Simulation summary

orthorhombic Au4RbKCs2Se4 [Imm2, no. 44], [100] axis strained uniaxially by -1%
functional: optB86b-vdW
theoretical minimum direct energy gap: 1.911 eV

tetragonal Hf3Si2 [P4/mbm, no. 127]
functional: revTPSS
density of states N(E) averaged over approximately EF ± 0.2 eV: 0.708 states/eV per atom

tetragonal Ni2Ru2GeSi [P4mm, no. 99]
functional: MACE-MPA-0 (machine-learned potential)
cell volume per atom: 12.6 Å3/atom

cubic Li3Au [Pm-3m, no. 221]
functional: HSE
remark: without LO-TO splitting
highest optical phonon frequency at Γ: 408 cm⁻¹

Ru2Al2Ge [P-3m1]
functional: HSE
remark: without LO-TO splitting
highest optical phonon frequency at Γ: 365 cm⁻¹

rhombohedral Zn3Hg2Se4Te [R3m, no. 160], pressure: 8 GPa
functional: Stillinger-Weber (force field)
remark: without LO-TO splitting
highest optical phonon frequency at Γ: 348 cm⁻¹

Ga2In2AsSb3 [R3m]
functional: MACE-MPA-0 (machine-learned potential)
K0: 45 GPa

rhombohedral MoNa2Br6 [R-3, no. 148], [11-20] axis strained uniaxially by -4.5%
functional: HSE
highest spin moment of any atom: 1.656 Bohr magnetons